Computed values

Cr2Ag2SbS6 [C2/m], (010) facet, 5.4 Å thin film
functional: HISS
net magnetization: 0.5 μB per atom

Fe2IrRh6 [C2/m]
functional: optB88-vdW
net magnetization: 0.6 μB per atom

UBi2 [P4/nmm], (101) facet, 7.9 Å thin film
functional: rVV10
remark: not the ground state; doubtful
net magnetization: 0.1 μB per atom

K2NaCrF6 [Fm-3m], (110) facet, 11.7 Å thin film
functional: DFT-HSE06
net magnetization: 0.3 μB per atom

TiAu, (100) thin film, around 14 angstroms thick, outermost gold swapped out for copper
functional: SOGGA
net magnetization: 0.4 μB per atom

Ca2MnN3 [P-1], (001) facet, 17.3 Å thin film
functional: DFT-PBEsol
net magnetization: 0.1 μB per atom

CaMnCl6 [C2], isolated sheet, layer count 1
functional: DFT-HSE06
net magnetization: 0.4 μB per atom

K2VBr6 [C2/m], (110) facet, 11.7 Å thin film
functional: HISS
net magnetization: 0.1 μB per atom

CoPt5Cu4 [P4/mmm], (101) facet, 10.8 Å thin film
functional: DFT-HSE06
remark: doubtful: the cells may differ in a second way, such as a distortion that only some of them made, so their differences needn't come from the stated change
net magnetization: 0.3 μB per atom

Ti3Au5 [P4/mmm]
functional: GAM
net magnetization: 0.1 μB per atom

Zr5Fe4Rh [P4/mmm]
functional: DFT (LDA)
net magnetization: 0.1 μB per atom

Ag2Co2TeO6 [C2/m]
functional: DFT-HSE06
net magnetization: 0.5 μB per atom

ErAgTe2 [P-42_1m], (001) facet, 9.4 Å thin film
functional: PBEsol+D3(BJ)+U+SOC
net magnetization: 0.7 μB per atom

ScTi2Co3 [P4/mmm]
functional: vdW-DF2
net magnetization: 0.3 μB per atom

Cr4AlTe8 [F-43m]
functional: DFT-r2SCAN
net magnetization: 0.9 μB per atom

Sr2CuGe2O7 [P-42_1m], (100) facet, 8.3 Å thin film
functional: DFT-r2SCAN
net magnetization: 0.1 μB per atom

MnS2 [P-3m1]
functional: rVV10+SOC
net magnetization: 1.0 μB per atom

IrNi4 [I4/m], (101) surface, 9.0 Å film
functional: DFT (LDA)
remark: doubtful: the smearing may have much effect on the result
net magnetization: 0.2 μB per atom

Heusler MnFe2Ge, (110) facet, 7.9 Å thin film
functional: DFT-r2SCAN
net magnetization: 1.8 μB per atom

Fe2Co [P-3m1], (10-10) facet, 6.9 Å thin film
functional: DFT-HSE06
net magnetization: 2.6 μB per atom

MnCu2Ga [Fm-3m], (110) facet, 6.2 Å thin film
functional: BEEF-vdW
net magnetization: 1.0 μB per atom

Ru2CoNi [P-6m2], (11-20) surface, 7.8 Å film
functional: DFT (LDA)
net magnetization: 0.4 μB per atom

CaLa2O2, (101) thin film, roughly 12 angstroms thick, using the ordered phase's crystallographic axes, outermost lanthanum atoms replaced by neodymium
functional: DFT-PBEsol
net magnetization: 0.6 μB per atom

Ni2P2O7 [C2/m], (110) facet, 5.0 Å thin film
functional: DFT-r2SCAN
remark: not the ground state
net magnetization: 0.4 μB per atom